Calculated properties

With detailed balance with unit sticking on optB88-vdW//rev-vdW-DF2, we obtain for SiF4 adsorbed on Ir(100) (remark: the same calculation in rev-vdW-DF2 missed its lab check on binding energies) a log10 of the desorption rate constant in s⁻¹ (200 °C) of 12.3, a log10 of the desorption rate constant in s⁻¹ (300 °C) of 12.6 and a log10 of the desorption rate constant in s⁻¹ (400 °C) of 12.8.

With HSE06 (partly with r²SCAN force constants) + T-matrix, we obtain for P at the O position in α-gallium sesquioxide (net charge -1 e) (remark: not checked against measurements; the defect's scattering is probably a little low; a charged defect's resonance can depend on the cell's size) a lowest resonant phonon-scattering frequency (sharp or broad, from the scattering phase shifts) of 2.3 THz.

With LDA on r²SCAN+rVV10 geometries, we obtain for a slab model of the monoclinic Hf0.5Zr0.5O2 (001) surface (P21/c, free-standing, 6 cation layers) (Hf and Zr in alternate planes, 2×1 cell, bare, doped with 2 Lu for Hf and 1 O vacancy per 53 Å² cell, dopants in the outermost cation layer at the face with the lower vacuum level before doping) (remark: the same calculation in r2SCAN+rVV10 missed its lab check) a segregation energy from the film's middle (negative if favorable) of -0.730 eV per Lu.

With RPBE ΔSCF on r²SCAN+rVV10 geometries, we obtain for a Si atom (in C2H6Si; bonded to 2 C, and to 3 Rh of the surface) of the adsorbed product of the step SiMe3* → SiMe2* + Me* (earlier: SiMe3(NMe2) dissociates at its bond to NMe2) on bare (111)-oriented rhodium surface (at a coverage of 1.01/nm²) (remark: not checked against measurements; the product may have lower forms) a core-level Si 2p3/2 binding-energy shift (relative to Si bonded to N and 3 C in gaseous SiMe3(NMe2), after adding the adsorbate-free surface's work function) of -1.65 eV.

With r2SCAN, we obtain for the S–vacancy pair (S_{C}–Vac_{C}) in diamond (carbon) (ground-state structure at each charge state q) a relaxation volume (charge -2, Fermi level at the valence band top) of 4.7 Å³, a relaxation volume (charge -2, Fermi level at the conduction band bottom) of 3.1 Å³, a slope of the formation energy with tensile biaxial strain in the (001) plane (charge -2, Fermi level at the valence band top) of -236 meV/%, a slope of the formation energy with tensile strain under uniaxial stress along [110] (charge -2, Fermi level at the valence band top, minimum over orientations) of -205 meV/% and a slope of the formation energy with tensile strain under uniaxial stress along [110] (charge -2, Fermi level at the valence band top, maximum over orientations) of -28 meV/%.

With DD-r²SCAN + one-dimensional multiphonon theory with HSE06 coupling, we obtain for a Sc–Cu defect pair (Sc_{Hf}–Cu_{i}) in monoclinic hafnium(IV) oxide (P2_1/c, no. 14) (N↑ − N↓ equivalent to 0 μB at q = +2 and 1 μB at q = +1) (remark: the host also self-traps holes; such values missed their lab check badly, and real capture can be far faster) a direct multiphonon capture cross-section at 300 K (hole capture at charge +1) of 2.3e-17 cm².

With r²SCAN+rVV10, we obtain for the reaction N2H4 → NHNH2* + H* (dissociative adsorption) on InP(110) clean surface (cell cross-section 1.47 nm² parallel to the surface) a Bader charge of the reacting In atom at the transition state of 1.06 e, a Bader charge of the reacting P atom at the transition state of -0.74 e, a Bader charge of the reacting N atom at the transition state of -0.78 e and a Bader charge of the reacting H atom at the transition state of 0.07 e.

With r²SCAN molecular dynamics, we obtain for one impact of a neutral 25 eV Ar atom on β-Si3N4(0001) with 6.0 NH2 and 6.0 NH per nm², after adding 2.7 HCl per nm² (incident along the normal, on a line that passes 1.67 Å from Cl 1.9 Å above the top and 1.51 Å from H 0.5 Å above the top, slab at 0 K, depths below the host's highest atom, negative above it) (remark: one trajectory, not a mean) a kinetic energy of the projectile (at 38.5 fs) of 19.58 eV, a kinetic energy of the projectile (at 45.2 fs) of 18.60 eV, a kinetic energy of the projectile (at 57.8 fs) of 9.88 eV, a kinetic energy of the projectile (at 60.4 fs) of 7.90 eV, a kinetic energy of the projectile (at 125.4 fs) of 2.58 eV and a kinetic energy of the projectile (at 165.8 fs) of 5.47 eV.